Calculated properties

With ωB97M-V//ωB97X-D3(BJ), we obtain for the gas-phase silylation Ni(Me-amd)2 + Si2H6 → Ni(Me-amd)(SiH3) + SiH3N(C(CH3)(NCH3))(CH3) (Me-amd: N,N'-dimethylacetamidinate) (remark: not checked against measurements; spin-contaminated; a far lower saddle may exist) a singlet TS enthalpy at 298 K with respect to the isolated reactants (step 1 of 2) of 62.1 kJ/mol.
With ωB97X-D3(BJ), we obtain for the gas-phase insertion MoH2(EtCp)2 + SiF2 → MoH(SiHF2)(EtCp)2 a molar reaction entropy ΔrS at T = 298 K and p = 1 bar of -189.4 J/(mol K) and a zero-point energy correction to the reaction enthalpy of 11.0 kJ/mol.
With r2SCAN, we obtain for an O atom (bonded to 4 In; 3.20 Å from the defect) at an O vacancy (charge 0; the missing O was bonded to 4 In; nearest metals In at 1.8 Å, In at 2.1 Å, In at 2.4 Å, In at 2.6 Å and In at 3.8 Å) in a-InGaZnO (In:Ga:Zn = 3:1:1) (remark: not checked against measurements; a learned potential made the glass; with the core hole its sign may differ) an O 1s binding energy shift without final-state effects, relative to the O average in the defect-free film of -0.22 eV and an O 1s binding energy shift without final-state effects, relative to the same atom in the absence of the defect of -0.11 eV.
With binary-encounter-Bethe (BEB) theory on G0W0 levels//ωB97X-D3(BJ), we obtain for gaseous LaH(NMe2)2 (name: bis(dimethylamido)hydridolanthanum) (remark: not checked against measurements) a σ_ion (total, electron impact, 8 eV) of 0.0543 Å², a σ_ion (total, electron impact, 10 eV) of 1.46 Å², a σ_ion (total, electron impact, 12 eV) of 3.25 Å², a σ_ion (total, electron impact, 15 eV) of 6.03 Å², a σ_ion (total, electron impact, 20 eV) of 11.4 Å² and a σ_ion (total, electron impact, 30 eV) of 18.6 Å².
With r²SCAN+rVV10//rev-vdW-DF2, we obtain for HCOOH* decomposition into HCO* and OH* on the Ir(111) surface carrying 1.9 acac groups per nm² (1.61 nm² cell, acac: acetylacetonate) (remark: the same calculation in rev-vdW-DF2 missed its lab check on clean surfaces' barriers; any barrier to entering the layer is left out) an Ea,app (from the gas-phase reactant) of -0.73 eV.
With ωB97M-V/C-PCM//B3LYP-D4, we obtain for the reaction Si(SiH3)F2-SiH3 + OH⁻ (Si-Si cleavage, aqueous, Si cluster model) (no further explicit waters, etchant at 1 mol/L, associative path) (remark: this method missed its lab check; the change with temperature is unreliable; with so few waters the barrier may be far off) a log10 of the Eyring rate constant per bond (s⁻¹) at 80 °C and 1 M etchant of 8.3.
With r²SCAN+rVV10, we obtain for Hf(NEtMe)4 adsorbed on bare Ta(110) (coverage 0.81 per nm², intact) (remark: this method missed its lab check) an adsorption energy, negative when adsorption is favourable of -3.45 eV.
Calculations on the band of the Rh-O stretch of O bonded to Mo and Rh (one mode per cell) at the reacting site after the step MoO2Cl* → MoO2* + Cl* (earlier: MoO2Cl2 dissociates at its bond to Cl) on pristine Rh(111) (1.0 nm² cell) with PBEsol (remark: such values missed their lab check in r2SCAN+rVV10; the product may have lower forms) yield a harm. freq. of 357 1/cm.
Calculations on Si on Al's site next to interstitial N in wurtzite AlN (P63mc) (charge -1, spin 1/2, about C1 symmetry, nucleus: Al with 4 N at 1.86 to 1.90 Å, 4.98 Å from the atom with the most spin) with r²SCAN on HSE06 geometries (remark: this charge is never the stable one; the isotropic part lacks core polarization) yield a ²⁷Al isotropic hyperfine coupling constant of 26.6 MHz and a ²⁷Al anisotropic hyperfine constant b (A∥ = a + 2b) of 1.07 MHz.
With PW6B95-D3(BJ)//ωB97X-D3(BJ), we obtain for the gas-phase ligand exchange Ni(dmap)2 + Si2H6 → NiH(dmap) + CH3N(CH3)CH2CH(CH3)OSiH2SiH3 (dmap: 1-dimethylamino-2-propoxide) (remark: not checked against measurements) an enthalpy change from the isolated reactants to the transition state of step 2 of 2 on the S = 1 surface at 298 K of -3.0 kJ/mol.
Calculations on interstitial H near the interface of SiO2 on relaxed Si0.25Ge0.75(001) (8.6 Å into the Si0.25Ge0.75 from interface 1, bonded to 1 Ge + 1 Si at charge +1, bonded to 1 Si at charge -1, Fermi level at the VBM of Si0.25Ge0.75, against H2 molecules) with HSE06 (remark: one site in one model; not checked against measurements) yield a formation energy (q = +1) of 1.15 eV, a formation energy (q = 0) of 1.74 eV and a formation energy (q = -1) of 1.85 eV.
Calculations on a Ga atom (with a share of the trapped electrons; neighbours O at 1.87, 1.97 and 2.04 Å; nearest metal Ga at 2.54 Å; 3.99 Å from the defect) at an O vacancy holding one H (charge -1; as H on metal; the missing O was bonded to 2 In and 2 Ga; nearest metals Ga at 1.9 Å, In at 2.1 Å, In at 2.2 Å, Ga at 2.3 Å and Ga at 3.6 Å) in amorphous ternary oxide containing indium and gallium in a mole ratio of 1 to 1 with LAK ΔSCF on r²SCAN geometries (remark: not checked against measurements; a learned potential made the glass; metals trap two of the electrons, and in HSE06 such forms are almost never as stable as charge +1; without the cell's charged background, about 0.2 eV higher per unit of positive charge) yield a XPS chemical shift ΔEb of the Ga 2p level relative to its mean in the defect-free film of -0.52 eV.
Calculations on a surface Cu atom (bonded to 9 Cu, and to N of the adsorbate; 0.1 Å above the adsorbate-free surface's top heavy atom) beside intact adsorbed SiH3(NMe2) on bare Cu(111) surface (coverage 1.14 per nm²) with RPBE ΔSCF on r²SCAN+rVV10 geometries (remark: its lab check passed, but had no case like this) yield a Cu 2p3/2 core-level binding energy (CLBE, Fermi-level reference, aligned to one measured peak) of 932.62 eV and a XPS chemical shift of Cu 2p3/2 from the substrate component of -0.19 eV.
Calculations on Na at the Mg position in MgO (Fm-3m) (net spin 1 μB at charge 0 and 0 μB at charge -1) with HSE06 (remark: such energies were too low in their lab check) yield a vertical PL energy, conduction band electron captured by the defect at q = 0 of 5.19 eV and a vertical hole photoionization energy of the defect in charge state 0 of 1.35 eV.
With r2SCAN, we obtain for Pbcn-phase HfO2 with Al and Ta substituting 6.25% and 6.25% of the cations, respectively (clamped to the polar phase's (001) plane at 0% biaxial strain, in its own lowest orientation, one quasi-random Hf28Al2Ta2O64 cell) (remark: not checked against measurements) a smallest of the three pseudocubic lattice parameters of 4.991 Å, an intermediate-length cell edge in the pseudocubic setting of 5.256 Å and a largest pseudocubic lattice parameter of 5.589 Å.
Calculations on the ligand transfer O* + SiF4 → O-SiF3* + F*, which hands F to a top Sn atom (originally bonded to 5 O) on clean (110) facet of rutile-structured SnO2 (1.29 nm² cell) with r²SCAN+rVV10 (remark: sensitive to the slab's thickness) yield a new F–Sn bond length in the product of 1.93 Å and a new Si–O bond length in the product of 1.63 Å.
Calculations on PtAl2 (Fm-3m) (fluorite-type structure, under a constant hydrostatic pressure of 4 GPa, in shear on (001) along [110], other stresses relaxed, stress and strain counted from the hydrostatic state) with r2SCAN yield a shear component of the Cauchy stress at an imposed shear strain of 1.4% of 0.72 GPa, a shear component of the Cauchy stress at an imposed shear strain of 3.5% of 1.70 GPa and a shear component of the Cauchy stress at an imposed shear strain of 7% of 3.47 GPa.
Calculations on F on O's site in cubic Sc2O3 (Ia-3) (net spin 1 μB at charge 0 and 0 μB at charge -1) with HISS yield a configuration coordinate displacement ΔQ for the 0/-1 transition of 1.89 amu^½ Å and a max. atomic displacement, 0/-1 of 0.13 Å.
With optB88-vdW//rev-vdW-DF2, we obtain for CH3NCH2(ads) on Mo5Si3(110) with Si termination (remark: the same calculation in rev-vdW-DF2 missed its lab check) a surface binding energy of the adsorbate, Eb (negative if bound) of -2.28 eV and a reaction energy to form it from the gases CH4, NH3 and H2 of 0.76 eV.
Calculations on an O atom (neighbours In at 2.11 Å (which has 5 O), In at 2.15 Å (6 O), In at 2.22 Å (6 O), In at 2.40 Å (6 O)) in a-InGaZnO (In:Ga:Zn = 3:2:1) (defect-free, quenched sample 7, 1 eV broadening, energy scale calibrated to ZnO's measured peak) with r²SCAN with half a core hole (remark: such values missed their lab check; a learned potential made the glass) yield an E_onset (O K-edge, σ = 0.25 Mb) of 531.19 eV, an E_centroid (O K-edge XAS, 528–548 eV) of 538.43 eV, a position of the 1st of 3 absorption peaks at the O K edge of 533.3 eV, an O K-edge NEXAFS peak energy (2nd peak out of 3) of 537.2 eV and an E_peak (O K-edge absorption, peak 3 of 3) of 539.3 eV.
Calculations on SiI3OCH(CH3)2 adsorbed on Ti5Si3(0001) exposing both Si and Ti atoms with r²SCAN+rVV10//rev-vdW-DF2 (remark: the same calculation in rev-vdW-DF2 missed its lab check on binding energies; run without spin, with rev-vdW-DF2's change with spin added; the program warned about an electronic state; an adsorbate has partly split) yield an adsorption Gibbs free energy ΔG_ads(T, p) at T = 200 °C and p = 10 Pa, harmonic approximation of -1.82 eV, an adsorption Gibbs free energy ΔG_ads(T, p) at T = 300 °C and p = 10 Pa, harmonic approximation of -1.52 eV and an adsorption Gibbs free energy ΔG_ads(T, p) at T = 400 °C and p = 10 Pa, harmonic approximation of -1.22 eV.
Calculations on an O atom (bonded to 3 In and 1 Zn; 3.72 Å from the defect) at an O vacancy (charge 0; the missing O was bonded to 1 In and 3 Zn; nearest metals In at 1.7 Å, Zn at 1.8 Å, Zn at 2.1 Å, Zn at 2.5 Å and In at 3.3 Å) in amorphous ternary oxide containing indium and zinc in a mole ratio of 1 to 3 with r2SCAN (remark: such values missed their lab check; a learned potential made the glass; it may ionize in a larger cell) yield a C_Q (e²qQ/h) of ¹⁷O of -2.34 MHz and an asymmetry ηQ of the quadrupole coupling tensor of 0.74.
With r2SCAN, we obtain for an O atom (bonded to 2 In and 2 Zn; 2.99 Å from the defect) at interstitial H (charge -1; as H on metal; nearest metals In at 1.8 Å, Zn at 2.7 Å, In at 2.8 Å, Zn at 2.9 Å and Zn at 2.9 Å) in amorphous ternary oxide containing indium and zinc in a mole ratio of 1 to 5 (remark: not checked against measurements; a learned potential made the glass; usually not the lowest form at this charge; includes a lasting rearrangement of the glass; without the cell's charged background, about 0.2 eV higher per unit of positive charge; with the core hole its sign may differ) an O 1s binding energy shift without final-state effects, relative to the O average in the defect-free film of -0.12 eV and an O 1s binding energy shift without final-state effects, relative to the same atom in the absence of the defect of 0.07 eV.
Calculations on the vacancy-La pair (Vac_O–La_Zr) in ordered Hf0.5Zr0.5O2 (Pc) (polar orthorhombic phase, Hf and Zr in alternate (001) planes, charge 0, spin 1/2, on the O site with 1 Hf and 2 Zr at a mean 2.11 Å, about C1 symmetry, nucleus: O with 2 Zr at 2.05 to 2.28 Å and 2 Hf at 2.13 to 2.25 Å, 5.48 Å from the atom with the most spin) with HSE06 yield a principal component of A(¹⁷O) with the smallest absolute value of -7.69 MHz, an intermediate-magnitude principal value of the ¹⁷O hyperfine tensor of -7.73 MHz, an oxygen-17 hyperfine interaction tensor eigenvalue farthest from zero of -12.7 MHz and an A_iso^core(¹⁷O) of 1.08 MHz.
Calculations on a Ga atom (bonded to 3 O at 1.76 to 2.05 Å and 1 N at 1.96 Å; 1.8 Å from the defect's centre; 1.4 Å into the amorphous SiO2 from the interface at the N face (000-1) of GaN) at an O vacancy (charge +2; 1.7 Å into the amorphous SiO2 from the interface at the N face (000-1) of GaN) in a stack of SiO2/GaN system (polar GaN orientations) with HSE06 ΔSCF (remark: atoms' shifts narrowly missed their lab check; one small model of the interface; atoms move off their sites) yield a Ga 2p BE shift vs. the same atom without the defect of 2.69 eV.
With r²SCAN+rVV10, we obtain for an isolated slab with 6 metal-atom layers built from bulk P21/c HfO2 in the (-111) orientation (with 2 H2O taken up on each face, doped with 2 La for Hf and 1 O vacancy per 44 Å² cell, dopants in the middle layers) (remark: not checked against measurements) a solution energy (hexagonal La2O3 consumed, monoclinic HfO2 formed) of 1.065 eV per La.
Calculations on Ir at the As position in monoclinic As2Se3 (P21/c) (on the 4e site with 3 Se neighbours at a mean 2.43 Å) with HSE06 (remark: a lower state may be missing; spin-orbit coupling matters here, and is left out; less sure for a partly filled d or f shell; a charge may not be stable) yield a (+2/+1) CTL above the VBM of 0.15 eV, a (+2/+1) CTL below the CBM of 1.89 eV, a (+1/0) CTL above the VBM of 0.21 eV, a donor ionization energy (+1/0) of 1.83 eV, a (-2/-3) CTL above the VBM of 1.93 eV and a (-2/-3) CTL below the CBM of 0.10 eV.
Calculations on the gas-phase ligand exchange Ru(EtCp)(dmpd) + AlCl3 → Ru(dmpd)Cl + Al(EtCp)Cl2 (dmpd: 2,4-dimethylpentadienyl) with r²SCAN-D4//ωB97X-D3(BJ) (remark: not checked against measurements; a lower saddle may exist) yield a singlet TS enthalpy at 298 K with respect to the isolated reactants (step 1 of 2) of 15.0 kJ/mol.
Calculations on Sn segregated to the coincidence interface between Ru(0001) and O-terminated alpha-quartz SiO2(0001) (most stable site, one solute atom per 0.82 nm², matched at 13:4 surface cells, rotated by 13.9°, SiO2 strained by -0.9% and -0.9%) with r2SCAN (remark: an idealized interface, with no sites tried inside the SiO2) yield a nearest Ru neighbor distance of the Sn solute of 2.71 Å, a nearest O neighbor distance of the Sn solute of 2.78 Å, a nearest Si neighbor distance of the Sn solute of 3.52 Å, a Q_Bader(Sn solute) of 0.72 e and an atomic volume of the Sn solute (Voronoi) of 16.3 Å3.
Calculations on a freestanding 1.87 nm (01-11) film of Ta2N (P-3m1) (24 atomic layers, both faces Ta-terminated and cut 0.18 Å above the next N layer, 300 K, current along [11-2-3]) with r2SCAN (remark: not checked against measurements) yield a width-normalized ballistic conductance at ΔEF = -0.2 eV of 11.3 G₀/nm, a width-normalized ballistic conductance at ΔEF = -0.1 eV of 12.7 G₀/nm, a width-normalized ballistic conductance at ΔEF = +0.1 eV of 15.2 G₀/nm and a width-normalized ballistic conductance at ΔEF = +0.2 eV of 16.2 G₀/nm.
With HSE06, we obtain for tetragonal P42/nmc Hf0.5Zr0.5O2 co-doped with Ga on 3.12% of cation sites and F on 1.56% of anion sites (stress-free, one quasi-random Zr16Hf15GaO63F cell) (remark: the same calculation in r2SCAN+rVV10 missed its lab check; the tetragonal cell is distorted, and is tetragonal only on average; functionals disagree widely) a mean static dielectric constant at fixed strain of 28.2, a smallest principal value of εr^S (static) of 18.3, an intermediate principal low-frequency dielectric constant at constant strain, ionic plus electronic of 30.7 and a highest principal component of the static clamped-strain permittivity of 35.6.
With PBEsol on r²SCAN geometries, we obtain for one impact of a neutral 5 eV Cl atom on amorphous SiO2 with 1.4 free OH per nm² (incident along the normal, aimed at a point 0.1 Å from the highest Si atom, on a line that passes 1.28 Å from O at the top and 1.96 Å from H 0.1 Å above the top, slab at 0 K, at the moment of the greatest force on the projectile) (remark: not checked against measurements; one trajectory, not a mean; a learned potential made the glass) a potential energy change ΔE_pot from the resting slab and far-off projectile of 2.06 eV.